Simulation summary

compound & space group & case & method & remark & surface formation energy [J/m2] \\
\hline
YNiZn$_3$(100) & No. 11 & 12.1-Å-thick slab & r2SCAN-L & doubtful: it includes the strain energy of another functional's geometry & 1.01 \\
CuSnSb(110) & No. 216 & 9.1-Å-thick slab & GGA-PBEsol & - & 0.56 \\
LaPdZnGa$_2$(100) & No. 119 & 8.7-Å-thick slab & GGA-PBEsol & - & 1.22 \\
PdHg & P213 & (110) surface, 11.0 Å film & r2SCAN+SOC & doubtful: it includes the strain energy of another functional's geometry & 0.87 \\
Y2IrNiAl & Imm2 & (100) surface, 4.1 Å film & HSE & doubtful: it includes the strain energy of another functional's geometry & 1.35 \\
Pt$_5$Ni$_4$(100) & No. 12 & 8.0-Å-thick slab & vdW-DF & doubtful: it includes the strain energy of another functional's geometry & 2.04 \\
Rh$_3$Sn(111) & No. 221 & 4.5-Å-thick slab & rev-vdW-DF2 & doubtful: it includes the strain energy of another functional's geometry & 1.67 \\
TiNb5Mo6 & Immm & (001) surface, 13.5 Å film & HSE & doubtful: it includes the strain energy of another functional's geometry & 2.79 \\
Au$_2$Pd$_3$Sn$_2$(001) & No. 12 & 13.0-Å-thick slab & GGA-PBEsol & - & 1.01 \\
LaCoPdP$_2$(110) & No. 129 & 8.2-Å-thick slab & r²SCAN & - & 1.31 \\
RbSb(010) & No. 14 & 7.2-Å-thick slab & SevenNet-0 (machine-learned potential) & - & 0.20 \\
Ba$_3$Si$_2$As$_4$(001) & No. 15 & 12.9-Å-thick slab & r²SCAN & - & 0.38 \\